First-principles data

crystal	method	remark	index of refraction at 1550 nm
amorphous Ge33Se35Te32	r2SCAN with HSE06's shift	a learned potential made the glass	3.204
amorphous Ge₃₁Ga₁₁Se₅₈	r2SCAN with HSE06's shift	a learned potential made the glass	2.860